## V9Te8 (space group P1)
PBEsol results
remark: doubtful: the cells may differ in a second way, such as a distortion that only some of them made, so their differences needn't come from the stated change
near-Fermi-level density of states (DOS, window half-width ≈ 0.4 eV): 0.730 states/eV per atom

## AgPdRb2F6 (space group #139)
v2-sregTM results
near-Fermi-level density of states (DOS, window half-width ≈ 0.4 eV): 0.309 states/eV per atom